formula & symmetry & method & result \\
\hline
CoCu & R-3m & r²SCAN & average Bader volume of Co 11.0 Å³; average Bader volume of Cu 11.3 Å³ \\
ordered BaPt$_3$As$_{0.5}$P$_{0.5}$ & No. 166 & r²SCAN & ρλ product along the least favorable axis 41.8 ×10⁻¹⁶ Ω m² \\
ordered Rb$_{0.2}$K$_{0.8}$H & No. 12 & r²SCAN & main component V$_{zz}$ of the EFG tensor at Rb 1.37 ×10²¹ V/m²; Rb quadrupolar asymmetry parameter η$_Q$ 0.45; Rb quadrupolar coupling constant C$_Q$ (absolute value) 4.42 MHz; highest Rb NQR frequency 2.29 MHz \\
Pr$_{21}$Fe$_8$C$_{12}$Bi$_7$ & No. 225 & r²SCAN & NN Fe–C separation 1.92 Å; NN Pr–C separation 2.55 Å; NN Pr–Bi separation 3.41 Å \\